1. melt-quenched amorphous InGaZnO4 (quench rate 3 K/ps), Ga atom (bonded to 4 O at 1.81 to 1.88 Å), defect-free, quenched sample 1: DFT-r2SCAN (remark: such values missed their lab check; a learned potential made the glass) quadrupole coupling C_Q of ⁷¹Ga -12.6 MHz, field-gradient asymmetry η 0.30